formula; symmetry; case; functional; density of states within about 0.4 eV of the Fermi level [states/eV per atom]
ScNi4As2; P42/mnm; Y_Sc center, 1 in 4; OFR2; 0.744